{"compound": "SnSiGe₂(100) surface", "space_group": "C2/m, No. 12", "system": "H-terminated 20.5 Å slab", "method": "HSE06 hybrid DFT", "electron affinity (EA) [eV]": 3.96}
{"compound": "cubic Ag2O", "space_group": "Pn-3m", "system": "(111) surface, 10.9 Å film", "method": "PBE+D3(BJ)", "electron affinity (EA) [eV]": 4.64}
{"compound": "dicopper tin trisulfide (Cu₂SnS₃)", "space_group": "Cc, No. 9", "system": "(010) surface plane, 5.7-Å-thick slab", "method": "HSE06 hybrid DFT", "electron affinity (EA) [eV]": 4.81}
{"compound": "molybdenum disulfide (MoS₂)", "system": "atomically thin sheet", "method": "LAK", "electron affinity (EA) [eV]": 4.20}